First-principles data

Q: What does transition-state theory on r2SCAN+rVV10 (no better than guessing on published processes) give for the initial uptake of bis(cyclopentadienyl)dihydridomolybdenum after the inhibitor aniline (100 Pa; a layer with a one-molecule gap in each cell wherever it stays) on TiN(100) (bare) versus OH-terminated a-Al2O3 at 7.2 per nm² (at 10 Pa precursor) (remark: this method missed its lab check on sticking probabilities; first steps on ideal surfaces, not a film's selectivity; one patch of a glass that a learned potential made; the slab has a lower form; this approach missed its lab check on selectivity; uptake on TiN(100) is rough)?
A: The log10(rate on TiN(100) / rate on Al2O3) at 150 °C is -30.9.